Computed values

## HfPtS4 [P2/m], under biaxial strain of -0.75% in the (100) plane
PBE+D3(BJ) results
hole effective mass (harmonic mean over directions): 0.569 mₑ
energy relative to the unstrained structure: 1.106 meV/atom
avg. in-plane stress (+ = tension): -1.135 GPa

## CuAl2-type Zr2Fe, under uniaxial strain of +0.5% in the [100] direction
PBEsol results
computed band-gap energy: 0.0 eV
experimental value: unstrained Zr2Fe (C16, I4/mcm): band gap 0 eV (a metal, no gap)

## Mo2C [Pbcn]
PBE results
formation energy: -0.2 eV/atom
experimental value: formation enthalpy -52.3 kJ/mol (orthorhombic, 298 K)

## SnPt2Se6 [P-3m1], under uniaxial strain of +2% in the [0001] direction
r2SCAN results
electronic DOS in a window of about ±0.2 eV centered on the Fermi energy: 0.122 states/eV per atom